{"formula": "trigonal InAl5As3Sb3", "sg": "P3m1", "case": "point defect S_Sb (site 3 of 3), 1 in every 9 substituted", "xc": "HSE", "substitution energy [eV]": -0.09}